Calculated properties

Calculations on LiZn2ScS4 [P3m1] with r2SCAN+rVV10 yield an incompressibility of 68 GPa.
Calculations on CuMn3O4 [Cmmm] with r2SCAN+U yield an incompressibility of 150 GPa.
Calculations on In1 La3 Ru1 [Pnma] with DFT-r2SCAN yield an incompressibility of 46 GPa.
With r2SCAN+U, we obtain for Mg7 Mn6 Ni1 O14 [R-3] an incompressibility of 165 GPa.
With DFT-r2SCAN, we obtain for Ni1 Pd2 Zn1 [P4/mmm] an incompressibility of 170 GPa.
With r2SCAN+U, we obtain for B2 Hf1 Ni1 O6 [R-3] an incompressibility of 174 GPa.
Calculations on Cu1 Lu1 O3 [Cmc2$_1$] with r2SCAN+U yield an incompressibility of 157 GPa.
With r2SCAN+rVV10, we obtain for indium monobismuthide [Pnnm] an incompressibility of 31 GPa.
With DFT-r2SCAN, we obtain for N2 Ti4 Zn1 [Cmcm] an incompressibility of 193 GPa.
With DFT-r2SCAN, we obtain for Mo5 N3 Zr3 [P4/mmm] an incompressibility of 264 GPa.
With DFT-r2SCAN, we obtain for TaMoMn4 [F-43m] an incompressibility of 119 GPa.
Calculations on LiMn3N [Pm-3m] with DFT-r2SCAN yield an incompressibility of 95 GPa.